Relaxed structures from a DFT study of Ru on Zn's site in Zn4SeS3 (P-43m)

They can include metastable forms and reference structures, such as a clean host or a free molecule. Learned potentials proposed many of the starting structures, and made any amorphous part.

A periodic cell (RuS18Se6Zn23, atomic moments summing to 1.7 μB), relaxed in r2SCAN with forces of up to 0.22 eV/Å left:
48
Lattice="-5.4591 -5.4591 5.4591 -5.4591 5.4591 5.4591 -5.4591 0 -10.9182" pbc="T T T"
Zn -6.841 -1.367 -9.502
Zn -6.895 1.384 -6.83
S -8.165 -2.726 -5.548
Se -5.452 -0.011 -5.462
Se -10.871 -5.382 -5.413
S -8.198 2.733 -5.448
Zn -6.859 -1.421 -4.085
Zn -9.512 1.386 -4.065
Ru -9.468 -3.989 -4.009
S -10.894 2.738 -2.753
S -11.005 -2.729 -2.711
S -8.19 -0.028 -2.741
S -2.709 -0.012 -2.714
S -5.448 2.7 -2.727
Zn -6.861 -4.074 -1.395
Zn -14.958 -1.367 -1.379
Zn -9.543 -1.415 -1.412
Zn -4.065 -1.402 -1.395
Zn -12.285 1.401 -1.448
Zn -6.87 1.382 -1.404
Zn -9.505 4.035 -1.386
S -8.198 -2.736 -0.011
Se -10.92 -0.002 -0.008
Se -5.465 0 0.005
S -8.176 2.716 0.014
Zn -9.502 -4.077 1.401
Zn -12.293 -1.426 1.4
Zn -6.878 -1.398 1.39
Zn -9.519 1.394 1.401
Zn -4.071 1.415 1.403
Zn -6.845 4.057 1.398
S -5.472 -2.724 2.713
S -8.194 -0.001 2.734
S -2.741 0.012 2.721
S -10.922 2.722 2.732
S -13.614 -0.064 2.75
S -5.45 2.753 2.757
Zn -4.069 -1.392 4.03
Zn -6.856 -4.04 4.061
Zn -9.529 -1.404 4.056
Zn -6.856 1.401 4.062
S -8.203 -2.73 5.452
Se -10.908 0.004 5.462
Se -5.462 -0.009 5.457
S -8.163 2.754 5.462
Zn -6.89 -1.393 6.852
Zn -9.514 1.423 6.854
S -8.195 0.015 8.179

A periodic cell (RuS18Se6Zn23, atomic moments summing to 3.4 μB), relaxed in r2SCAN with forces of up to 0.31 eV/Å left:
48
Lattice="-5.4591 -5.4591 5.4591 -5.4591 5.4591 5.4591 -5.4591 0 -10.9182" pbc="T T T"
Zn -6.875 1.398 -6.854
S -8.137 -2.645 -5.518
Se -5.44 0.023 -5.471
S -8.194 2.727 -5.46
Zn -6.827 -1.372 -4.067
Zn -9.513 1.392 -4.063
Ru -9.457 -4.017 -4.003
S -10.978 -2.651 -2.685
S -5.46 -2.73 -2.73
S -8.185 -0.006 -2.731
S -2.723 -0.015 -2.729
S -10.91 2.728 -2.743
S -5.444 2.705 -2.727
Zn -6.853 -4.056 -1.395
Zn -9.522 -1.378 -1.377
Zn -4.062 -1.406 -1.397
Zn -12.307 1.41 -1.419
Zn -6.86 1.393 -1.399
Zn -9.529 4.024 -1.371
S -8.187 -2.728 -0.003
Se -10.924 0.022 0.008
Se -5.459 -0.005 -0.001
S -8.181 2.713 0.012
Zn -9.499 -4.065 1.401
Zn -12.282 -1.436 1.384
Zn -6.86 -1.402 1.399
Zn -9.515 1.4 1.41
Zn -4.063 1.403 1.392
Zn -6.852 4.052 1.397
S -5.464 -2.728 2.728
S -8.19 -0.008 2.731
S -2.721 0.013 2.706
S -5.463 2.718 2.724
S -13.588 -0.101 2.781
Zn -4.062 -1.368 4.024
Zn -4.065 4.046 4.048
Zn -6.869 -4.056 4.051
Zn -9.522 -1.406 4.057
Zn -6.864 1.397 4.058
Se -5.482 5.419 5.438
S -8.194 -2.73 5.454
Se -10.916 -0.005 5.458
Se -5.463 -0.002 5.457
S -8.197 2.718 5.455
Zn -6.897 -1.373 6.856
Zn -9.528 1.404 6.86
Zn -6.868 4.045 6.852
S -8.207 0.017 8.198

A periodic cell (RuS18Se6Zn23, charge +2), relaxed in r2SCAN with forces of up to 0.19 eV/Å left:
48
Lattice="-5.4591 -5.4591 5.4591 -5.4591 5.4591 5.4591 -5.4591 0 -10.9182" pbc="T T T"
Zn -6.912 1.325 -6.829
Se -5.459 -0.009 -5.464
S -8.184 2.73 -5.48
Se -10.87 -5.416 -5.432
S -8.215 -2.771 -5.417
Ru -9.496 -4.055 -4.057
Zn -9.511 1.39 -4.066
Zn -6.818 -1.371 -4
S -10.863 -2.781 -2.777
S -8.184 0.008 -2.74
S -2.717 0 -2.722
S -10.928 2.724 -2.735
Zn -12.288 1.326 -1.457
Zn -6.81 -3.991 -1.375
Zn -9.443 -1.379 -1.379
Zn -4.063 -1.378 -1.393
Zn -6.851 1.405 -1.398
Zn -9.562 4.002 -1.361
S -8.19 -2.743 0.005
Se -10.911 -0.017 -0.022
Se -5.468 0.004 -0.004
S -8.178 2.74 -0.012
Zn -12.265 -1.453 1.343
Zn -9.518 -4.056 1.417
Zn -6.856 -1.389 1.39
Zn -9.496 1.392 1.389
Zn -4.094 1.407 1.391
Zn -6.857 4.08 1.387
S -10.925 -2.721 2.729
S -5.455 -2.75 2.706
S -13.684 0.043 2.682
S -8.175 0.005 2.717
S -2.742 -0.019 2.717
S -10.891 2.728 2.714
S -5.469 2.754 2.733
Zn -6.907 -3.996 4.011
Zn -9.511 -1.379 4.032
Zn -4.129 -1.382 4.01
Zn -6.865 1.409 4.045
Se -10.93 -0.006 5.423
Se -5.45 0.007 5.449
S -8.174 2.749 5.445
S -8.207 -2.734 5.453
Zn -6.887 -1.375 6.773
Zn -9.529 1.403 6.804
Zn -6.892 4.023 6.889
S -8.19 -0.012 8.151
Zn -9.471 -1.432 9.462

A periodic cell (RuS18Se6Zn23, charge +4), relaxed in r2SCAN with forces of up to 0.19 eV/Å left:
48
Lattice="-5.4591 -5.4591 5.4591 -5.4591 5.4591 5.4591 -5.4591 0 -10.9182" pbc="T T T"
Zn -6.97 1.289 -6.786
Se -5.474 -0.013 -5.458
S -8.2 2.722 -5.46
Se -10.847 -5.394 -5.388
S -8.263 -2.785 -5.38
Se -10.913 -0.02 -5.432
Ru -9.49 -4.07 -4.033
Zn -9.527 1.39 -4.041
Zn -6.803 -1.347 -3.943
S -10.808 -2.807 -2.775
S -8.196 0.009 -2.718
S -2.745 -0.008 -2.7
S -10.938 2.737 -2.729
S -5.475 2.726 -2.706
Zn -12.254 1.292 -1.484
Zn -4.072 -1.392 -1.377
Zn -6.862 1.401 -1.376
Zn -6.775 -3.975 -1.321
Zn -9.404 -1.369 -1.323
Zn -9.587 3.973 -1.325
S -8.196 -2.776 0.036
Se -10.903 -0.01 -0.004
Se -5.483 -0.023 0.018
S -8.179 2.74 0.003
Zn -12.231 -1.492 1.323
Zn -9.542 -4.072 1.447
Zn -6.889 -1.401 1.416
Zn -9.473 1.406 1.418
Zn -4.15 1.411 1.415
Zn -6.883 4.077 1.421
Zn -1.503 -1.462 1.484
S -5.46 -2.782 2.716
S -13.705 0.03 2.679
S -8.185 -0.013 2.749
S -2.778 -0.009 2.731
S -10.899 2.717 2.724
S -5.494 2.758 2.766
Zn -6.982 -3.959 3.978
Zn -4.178 -1.369 3.988
Zn -4.011 4.002 4.009
Zn -9.527 -1.394 4.059
Zn -6.873 1.4 4.059
S -8.233 -2.763 5.485
Se -10.938 -0.031 5.45
S -8.175 2.74 5.452
Zn -6.953 -1.362 6.762
Zn -9.528 1.391 6.802
S -8.209 -0.015 8.174

A periodic cell (RuS18Se6Zn23, charge +4, atomic moments summing to 1.6 μB), relaxed in r2SCAN with forces of up to 0.20 eV/Å left:
48
Lattice="-5.4591 -5.4591 5.4591 -5.4591 5.4591 5.4591 -5.4591 0 -10.9182" pbc="T T T"
Zn -6.96 1.285 -6.779
Se -5.455 -0.006 -5.461
S -8.191 2.734 -5.472
Se -10.847 -5.384 -5.394
S -8.253 -2.794 -5.37
Se -10.903 0.004 -5.447
Zn -9.51 1.396 -4.057
Ru -9.492 -4.068 -4.044
Zn -6.778 -1.332 -3.936
S -10.814 -2.81 -2.794
S -8.183 0.022 -2.729
S -2.724 -0.004 -2.712
S -10.927 2.73 -2.734
S -5.462 2.735 -2.711
Zn -12.241 1.278 -1.494
Zn -4.059 -1.372 -1.38
Zn -6.838 1.408 -1.38
Zn -6.762 -3.952 -1.317
Zn -9.385 -1.334 -1.321
Zn -9.587 3.963 -1.32
S -8.198 -2.757 0.026
Se -10.893 0.004 0.002
Se -5.472 -0.013 0.013
S -8.156 2.749 -0.009
Zn -12.214 -1.496 1.313
Zn -9.525 -4.058 1.446
Zn -6.874 -1.387 1.404
Zn -9.449 1.42 1.41
Zn -4.132 1.42 1.402
Zn -6.86 4.097 1.4
Zn -1.493 -1.475 1.483
S -5.449 -2.766 2.708
S -8.168 0.003 2.733
S -2.757 -0.004 2.719
S -13.687 0.053 2.667
S -10.882 2.724 2.72
S -5.486 2.763 2.751
Zn -6.976 -3.942 3.962
Zn -9.507 -1.376 4.034
Zn -4.186 -1.342 3.968
Zn -6.869 1.407 4.052
Se -10.921 -0.02 5.429
S -8.168 2.751 5.445
S -8.218 -2.75 5.475
Zn -6.949 -1.331 6.736
Zn -9.528 1.405 6.789
S -8.206 -0.004 8.161
Zn -9.443 -1.474 9.43

A periodic cell (RuS18Se6Zn23, charge -2), relaxed in r2SCAN with forces of up to 0.18 eV/Å left:
48
Lattice="-5.4591 -5.4591 5.4591 -5.4591 5.4591 5.4591 -5.4591 0 -10.9182" pbc="T T T"
Zn -6.903 1.411 -6.944
Zn -9.603 4.134 -6.764
Zn -9.512 -1.498 -6.7
Se -5.355 0.057 -5.596
S -8.228 2.684 -5.505
Se -10.845 -5.359 -5.262
S -8.209 -2.797 -5.248
Zn -6.758 -1.33 -4.169
Zn -9.544 1.409 -4.027
Zn -12.293 4.072 -4.049
Ru -9.339 -3.892 -3.505
S -11.202 -2.566 -2.802
S -8.099 0.047 -2.799
S -2.679 -0.029 -2.677
S -10.97 2.691 -2.674
S -5.396 2.654 -2.737
Zn -7.293 -3.727 -1.873
Zn -9.154 -1.868 -1.886
Zn -9.425 4.015 -1.5
Zn -4.049 -1.418 -1.389
Zn -6.835 1.4 -1.393
Zn -12.34 1.344 -1.232
Se -10.756 -0.118 -0.155
Se -5.457 -0.02 0.034
S -8.159 2.716 0.006
S -8.126 -2.697 0.152
Zn -12.135 -1.53 1.219
Zn -9.563 1.337 1.333
Zn -6.807 4.118 1.341
Zn -9.43 -4.096 1.42
Zn -6.848 -1.382 1.513
Zn -4.077 1.392 1.452
S -13.43 -0.27 2.602
S -10.85 2.78 2.655
S -5.472 2.77 2.742
S -5.472 -2.736 2.822
S -2.79 -0.082 2.777
S -8.208 0.036 2.769
Zn -9.614 -1.351 4.079
Zn -6.875 1.443 4.062
Zn -6.831 -4.098 4.186
Se -11.021 0.121 5.356
S -8.288 -2.72 5.451
Se -5.505 0.018 5.479
S -8.198 2.735 5.494
Zn -7.076 -1.268 6.832
Zn -9.628 1.4 6.841
S -8.31 0.09 8.247

A periodic cell (RuS18Se6Zn23, charge -2, atomic moments summing to 1.8 μB), relaxed in r2SCAN with forces of up to 0.18 eV/Å left:
48
Lattice="-5.4591 -5.4591 5.4591 -5.4591 5.4591 5.4591 -5.4591 0 -10.9182" pbc="T T T"
Zn -6.822 -1.365 -9.513
Zn -9.504 -1.462 -6.796
Zn -6.941 1.37 -6.841
Zn -9.574 4.101 -6.797
Se -5.355 0.067 -5.533
S -8.1 -2.674 -5.418
Se -10.931 -0.01 -5.44
S -8.238 2.703 -5.449
Se -10.853 -5.378 -5.343
Zn -6.746 -1.315 -4.14
Zn -9.541 1.403 -4.018
Ru -9.342 -3.872 -3.694
S -8.117 0.042 -2.777
S -11.195 -2.665 -2.686
S -2.695 -0.024 -2.687
S -10.959 2.698 -2.7
S -5.419 2.689 -2.723
Zn -7.345 -3.702 -1.909
Zn -9.169 -1.888 -1.916
Zn -4.045 -1.424 -1.381
Zn -6.845 1.406 -1.388
Zn -9.491 3.969 -1.4
Zn -12.316 1.353 -1.308
Se -10.81 -0.097 -0.112
Se -5.449 -0.009 0.025
S -8.168 2.686 0.047
S -8.14 -2.686 0.122
Zn -12.213 -1.442 1.3
Zn -6.809 4.116 1.342
Zn -9.437 -4.054 1.425
Zn -9.573 1.325 1.366
Zn -4.071 1.411 1.435
Zn -6.849 -1.375 1.482
S -13.546 -0.263 2.747
S -2.781 -0.042 2.746
S -10.861 2.77 2.681
S -5.477 2.756 2.742
S -5.465 -2.739 2.781
S -8.202 0.015 2.781
Zn -6.839 -4.09 4.14
Zn -9.601 -1.353 4.11
Zn -6.862 1.413 4.077
Se -11.01 0.117 5.372
S -8.25 -2.722 5.455
S -8.176 2.734 5.493
Zn -9.59 1.375 6.837
Zn -6.973 -1.344 6.853
S -8.261 0.038 8.217

A periodic cell (RuS18Se6Zn23, charge -4), relaxed in r2SCAN with forces of up to 0.25 eV/Å left:
48
Lattice="-5.4591 -5.4591 5.4591 -5.4591 5.4591 5.4591 -5.4591 0 -10.9182" pbc="T T T"
S -8.094 0.104 -8.281
Zn -6.663 1.41 -6.832
S -8.237 -2.446 -5.808
Se -10.897 0.043 -5.456
S -8.182 2.723 -5.534
Se -5.574 -0.099 -5.295
Ru -8.939 -4.047 -4.076
Zn -4.084 1.346 -4.079
Zn -12.19 -1.453 -3.981
Zn -9.474 1.49 -4.017
Zn -12.123 4.081 -4.029
Zn -7.331 -1.936 -3.784
S -10.764 -2.805 -2.782
S -8.169 0.03 -2.718
S -2.61 0.019 -2.748
S -10.973 2.61 -2.7
Zn -7.35 -3.718 -2.042
Zn -6.792 1.45 -1.472
Zn -9.503 -1.428 -1.421
Zn -3.906 -1.38 -1.4
Zn -9.741 3.891 -1.244
Zn -12.904 0.962 -0.741
S -8.167 -2.781 -0.009
Se -10.756 -0.047 0.037
Se -5.401 -0.008 -0.037
S -8.129 2.656 0.047
Se -16.226 0.077 0.051
Zn -12.938 -0.768 1.02
Zn -6.839 -1.447 1.31
Zn -3.988 1.429 1.329
Zn -6.786 4.106 1.288
Zn -9.43 1.348 1.453
S -5.432 -2.733 2.638
S -10.833 -2.748 2.716
S -8.085 -0.071 2.75
S -5.473 2.686 2.658
S -10.668 2.746 2.77
S -13.729 -0.31 3.055
Zn -4.128 -1.216 3.846
Zn -4.147 4.011 4.033
Zn -6.742 -4.077 4.088
Zn -9.536 -1.426 4.063
Zn -6.851 1.402 4.069
S -8.102 -2.701 5.44
Se -10.896 0.068 5.369
S -8.095 2.755 5.505
Zn -9.462 1.323 6.821
S -8.189 -0.09 8.188

A periodic cell (RuS18Se6Zn23, charge -3, atomic moments summing to 0.8 μB), relaxed in r2SCAN with forces of up to 0.17 eV/Å left:
48
Lattice="-5.4591 -5.4591 5.4591 -5.4591 5.4591 5.4591 -5.4591 0 -10.9182" pbc="T T T"
Zn -6.802 -1.356 -9.517
Zn -6.902 1.395 -6.91
Zn -9.448 -1.483 -6.746
Se -5.363 0.053 -5.543
S -8.234 2.686 -5.484
Se -10.935 -0.009 -5.434
Se -10.809 -5.334 -5.26
S -8.173 -2.764 -5.346
Zn -6.787 -1.353 -4.172
Zn -9.532 1.413 -4.023
Ru -9.354 -3.892 -3.542
S -11.23 -2.619 -2.761
S -8.111 0.048 -2.782
S -2.675 -0.034 -2.668
S -10.946 2.707 -2.699
S -5.397 2.662 -2.718
Zn -7.379 -3.688 -1.927
Zn -9.18 -1.907 -1.921
Zn -9.445 4.027 -1.463
Zn -4.052 -1.421 -1.381
Zn -6.849 1.406 -1.391
Zn -15.038 -1.314 -1.292
Zn -12.319 1.397 -1.262
Se -10.787 -0.109 -0.137
Se -5.46 -0.013 0.042
S -8.165 2.7 0.04
S -8.125 -2.683 0.184
Zn -12.18 -1.49 1.263
Zn -6.803 4.105 1.349
Zn -9.428 -4.08 1.43
Zn -9.578 1.331 1.351
Zn -4.063 1.409 1.44
Zn -6.852 -1.381 1.532
S -13.471 -0.291 2.67
S -2.777 -0.05 2.742
S -10.854 2.775 2.678
S -5.461 -2.728 2.824
S -8.203 0.045 2.795
S -5.461 2.765 2.758
Zn -9.612 -1.349 4.095
Zn -6.849 1.43 4.1
Zn -6.81 -4.103 4.19
S -8.273 -2.717 5.441
Se -11.014 0.117 5.379
S -8.187 2.741 5.507
Zn -7.038 -1.303 6.861
Zn -9.615 1.392 6.86
S -8.285 0.086 8.243

A periodic cell (RuS18Se6Zn23, charge -1, atomic moments summing to 2.5 μB), relaxed in r2SCAN with forces of up to 0.30 eV/Å left:
48
Lattice="-5.4591 -5.4591 5.4591 -5.4591 5.4591 5.4591 -5.4591 0 -10.9182" pbc="T T T"
Zn -9.494 -1.392 -6.876
Zn -6.867 1.424 -6.862
S -8.139 -2.673 -5.517
Se -5.445 0.01 -5.476
S -8.199 2.731 -5.448
Zn -6.855 -1.398 -4.09
Zn -9.517 1.396 -4.06
Ru -9.474 -4.008 -4.013
Zn -12.334 -1.39 -4.037
S -10.976 -2.669 -2.681
S -5.463 -2.729 -2.722
S -8.184 -0.007 -2.729
S -2.729 -0.014 -2.741
S -10.904 2.734 -2.746
S -5.442 2.705 -2.729
Zn -6.864 -4.082 -1.399
Zn -9.547 -1.395 -1.396
Zn -4.056 -1.408 -1.406
Zn -12.316 1.428 -1.411
Zn -6.864 1.394 -1.403
Zn -9.495 4.053 -1.404
S -8.182 -2.725 -0.002
Se -10.93 0.015 0.014
Se -5.455 -0.005 -0.006
S -8.181 2.711 0.017
Zn -9.507 -4.069 1.385
Zn -12.322 -1.406 1.419
Zn -6.857 -1.405 1.397
Zn -9.53 1.4 1.408
Zn -4.049 1.397 1.393
Zn -6.848 4.051 1.395
S -5.468 -2.727 2.728
S -8.191 -0.006 2.73
S -2.721 0.01 2.709
S -5.459 2.714 2.718
S -13.595 -0.051 2.781
Zn -6.855 -4.083 4.066
Zn -9.524 -1.408 4.061
Zn -6.855 1.395 4.061
Zn -4.08 4.064 4.069
Se -5.483 5.436 5.432
S -8.193 -2.728 5.451
Se -10.902 -0.003 5.473
Se -5.461 -0.007 5.454
S -8.196 2.718 5.45
Zn -6.848 4.064 6.834
Zn -9.519 1.408 6.87
S -8.205 0.014 8.195

A periodic cell (RuS18Se6Zn23, charge +1, atomic moments summing to 0.8 μB), relaxed in r2SCAN with forces of up to 0.22 eV/Å left:
48
Lattice="-5.4591 -5.4591 5.4591 -5.4591 5.4591 5.4591 -5.4591 0 -10.9182" pbc="T T T"
Zn -6.873 -1.393 -9.488
Zn -6.952 1.338 -6.782
S -8.11 -2.804 -5.518
Se -10.916 -0.038 -5.456
Se -5.46 -0.009 -5.452
Se -10.872 -5.388 -5.399
S -8.214 2.74 -5.437
Zn -9.511 1.364 -4.059
Ru -9.517 -3.921 -4.049
Zn -6.829 -1.419 -4.044
S -10.889 2.739 -2.762
S -10.999 -2.786 -2.661
S -8.186 -0.039 -2.736
S -2.712 -0.007 -2.719
S -5.481 2.73 -2.74
Zn -12.241 1.339 -1.498
Zn -6.839 -4.035 -1.408
Zn -14.963 -1.387 -1.397
Zn -9.501 -1.42 -1.386
Zn -4.052 -1.395 -1.392
Zn -6.864 1.387 -1.401
Zn -9.531 4.077 -1.412
S -8.185 -2.749 -0.003
Se -10.896 -0.005 -0.019
Se -5.463 -0.003 0.001
S -8.186 2.754 -0.032
Zn -9.514 -4.06 1.412
Zn -12.296 -1.397 1.366
Zn -6.857 -1.405 1.393
Zn -9.485 1.4 1.384
Zn -4.092 1.404 1.414
Zn -6.85 4.06 1.391
S -13.693 0.078 2.646
S -5.458 -2.751 2.714
S -8.177 -0.007 2.724
S -2.759 -0.018 2.739
S -10.888 2.719 2.721
S -5.467 2.751 2.761
Zn -6.878 -4.028 4.042
Zn -9.527 -1.399 4.038
Zn -4.085 -1.431 4.041
Zn -6.861 1.387 4.067
S -8.219 -2.748 5.449
Se -10.928 -0.005 5.432
S -8.165 2.747 5.465
Zn -6.9 -1.423 6.822
Zn -9.522 1.399 6.827
S -8.193 -0.017 8.162

A periodic cell (RuS18Se6Zn23, charge +3, atomic moments summing to 0.8 μB), relaxed in r2SCAN with forces of up to 0.20 eV/Å left:
48
Lattice="-5.4591 -5.4591 5.4591 -5.4591 5.4591 5.4591 -5.4591 0 -10.9182" pbc="T T T"
Zn -6.938 1.312 -6.809
Se -10.914 0.004 -5.46
Se -5.46 0.002 -5.463
S -8.189 2.735 -5.478
Se -10.845 -5.413 -5.402
S -8.245 -2.763 -5.404
Ru -9.476 -4.066 -4.055
Zn -9.509 1.386 -4.064
Zn -6.804 -1.351 -3.969
S -10.823 -2.78 -2.812
S -8.182 0.015 -2.733
S -2.716 -0.008 -2.717
S -10.922 2.738 -2.746
S -5.464 2.735 -2.727
Zn -12.249 1.305 -1.488
Zn -6.785 -3.961 -1.351
Zn -9.422 -1.372 -1.367
Zn -4.063 -1.383 -1.39
Zn -6.839 1.405 -1.388
Zn -9.578 3.989 -1.338
S -8.194 -2.749 0.012
Se -10.896 -0.007 -0.026
Se -5.468 -0.01 -0.002
S -8.171 2.745 -0.017
Zn -12.226 -1.475 1.313
Zn -9.516 -4.059 1.43
Zn -6.863 -1.391 1.393
Zn -9.471 1.395 1.385
Zn -4.115 1.404 1.39
Zn -6.856 4.079 1.389
Zn -1.478 -1.448 1.462
S -5.454 -2.768 2.698
S -13.693 0.027 2.669
S -8.172 0 2.72
S -2.757 -0.006 2.725
S -10.883 2.723 2.704
S -5.469 2.757 2.74
Zn -6.948 -3.961 3.978
Zn -9.508 -1.38 4.028
Zn -4.169 -1.368 3.985
Zn -6.87 1.41 4.036
Se -10.931 -0.016 5.417
S -8.167 2.748 5.445
S -8.22 -2.746 5.458
Zn -6.932 -1.355 6.749
Zn -9.528 1.397 6.788
S -8.196 0 8.154
Zn -9.458 -1.438 9.447

A periodic cell (RuS18Se6Zn23, charge -2, atomic moments summing to 1.8 μB), relaxed in r2SCAN with forces of up to 0.19 eV/Å left:
48
Lattice="-5.4591 -5.4591 5.4591 -5.4591 5.4591 5.4591 -5.4591 0 -10.9182" pbc="T T T"
Zn -6.789 -1.341 -9.549
Zn -6.868 1.304 -6.797
S -8.103 -2.704 -5.672
S -8.211 2.711 -5.489
Se -10.808 -5.347 -5.367
Se -5.527 -0.098 -5.368
Zn -4.088 1.332 -4.075
Zn -9.521 1.418 -4.073
Ru -9.194 -3.737 -3.751
Zn -7.191 -1.738 -3.808
S -10.921 2.714 -2.751
S -11.13 -2.709 -2.679
S -2.688 -0.005 -2.719
S -8.173 0.107 -2.718
Zn -7.254 -3.764 -1.812
Zn -9.265 -1.757 -1.757
Zn -4.01 -1.388 -1.39
Zn -15.003 -1.341 -1.368
Zn -12.254 1.302 -1.438
Zn -6.843 1.46 -1.391
Zn -9.568 4.034 -1.337
Se -10.826 -0.095 -0.091
Se -5.463 0 -0.001
S -8.172 2.719 0.042
S -8.193 -2.746 0.1
Zn -12.26 -1.429 1.322
Zn -6.804 4.117 1.342
Zn -6.869 -1.401 1.416
Zn -9.543 1.336 1.355
Zn -4.064 1.423 1.399
S -10.885 -2.743 2.72
S -5.468 -2.745 2.699
S -8.176 0.003 2.744
S -2.749 0 2.692
S -10.793 2.729 2.735
S -5.461 2.758 2.731
S -13.598 -0.225 2.766
Zn -4.067 -1.416 3.99
Zn -6.815 -4.094 4.099
Zn -9.58 -1.348 4.075
Zn -6.85 1.407 4.056
S -8.233 -2.729 5.413
Se -5.45 -0.028 5.441
Se -10.996 0.099 5.357
S -8.149 2.744 5.472
Zn -6.918 -1.409 6.818
Zn -9.553 1.368 6.795
S -8.219 -0.002 8.136

A periodic cell (RuS36Se12Zn47, atomic moments summing to 1.7 μB), relaxed in r2SCAN:
96
Lattice="5.4591 10.9182 5.4591 5.4591 5.4591 -10.9182 -5.4591 10.9182 -5.4591" pbc="T T T"
S 0.008 13.65 -13.645
Zn 1.419 14.958 -12.301
Se 0 10.925 -10.924
S 2.747 13.629 -10.909
Se 0.005 16.372 -10.925
S 2.726 19.095 -10.939
Zn 4.03 9.521 -9.523
Zn 1.41 12.314 -9.517
Zn -1.402 14.974 -9.537
Zn 4.066 14.972 -9.52
Zn 1.404 17.771 -9.522
Zn 4.053 20.427 -9.539
S 5.38 8.174 -8.184
S 2.72 10.921 -8.18
S 5.471 13.647 -8.187
S 0.014 13.658 -8.21
S 2.731 16.373 -8.193
S 5.454 19.107 -8.195
S 2.731 21.83 -8.201
Zn 1.383 9.516 -6.866
Zn 6.837 9.493 -6.88
Zn -1.368 12.306 -6.899
Zn 4.06 12.318 -6.862
Zn 1.396 14.985 -6.862
Zn 6.861 14.986 -6.859
Zn 4.057 17.776 -6.865
Zn 1.388 20.437 -6.874
Zn 6.848 20.438 -6.871
Zn 4.056 23.235 -6.875
Zn 4.024 6.845 -6.833
Se -0.002 5.465 -5.464
S -2.725 8.188 -5.46
S 2.711 8.196 -5.454
Se -0.004 10.914 -5.459
Se 5.471 10.92 -5.468
S -2.718 13.633 -5.542
S 2.722 13.644 -5.466
S 8.218 13.674 -5.459
Se 5.458 16.382 -5.46
S 2.719 19.105 -5.471
S 8.174 19.11 -5.466
Se -5.391 11.012 -5.396
Se -0.005 16.382 -5.449
Zn 1.405 6.855 -4.054
Zn -1.382 9.496 -4.054
Zn 4.057 9.52 -4.072
Zn 1.399 12.312 -4.059
Zn 6.877 12.328 -4.065
Zn -1.415 14.952 -4.086
Zn 4.048 14.977 -4.074
Zn 6.861 17.777 -4.054
Zn 4.052 20.433 -4.081
Ru -4.003 12.402 -4.008
Zn 9.548 15.004 -4.045
Zn 1.401 17.788 -4.045
S 2.743 5.464 -2.744
S 0.011 8.17 -2.72
S 5.456 8.186 -2.742
S -2.714 10.864 -2.721
S 2.729 10.913 -2.735
S -0.017 13.635 -2.737
S 5.452 13.646 -2.745
S -2.732 16.357 -2.737
S 2.722 16.37 -2.732
S 8.182 16.373 -2.728
S 0.004 19.133 -2.707
S 5.448 19.107 -2.741
S 2.737 21.833 -2.741
Zn 1.403 4.06 -1.434
Zn -1.387 6.838 -1.393
Zn 4.061 6.859 -1.405
Zn 1.402 9.511 -1.401
Zn -1.398 12.281 -1.4
Zn 4.056 12.315 -1.411
Zn 1.383 14.967 -1.411
Zn 6.842 14.972 -1.411
Zn -1.405 17.768 -1.412
Zn 4.049 17.775 -1.411
Zn 1.419 20.465 -1.379
Se 0.011 5.436 0.003
S 2.734 8.187 0.006
Se 0.016 10.908 0.01
Se 5.461 10.924 -0.005
S 2.727 13.645 -0.011
S 8.183 13.647 -0.015
Se 0 16.378 -0.004
Zn 1.403 6.848 1.399
Zn 4.062 9.526 1.396
Zn 1.411 12.32 1.407
Zn 6.867 12.319 1.398
Zn 4.051 14.977 1.384
Zn 1.406 17.778 1.403
S 2.75 10.927 2.746
S 5.456 13.651 2.712
S 2.732 16.375 2.727
Zn 4.073 12.343 4.069
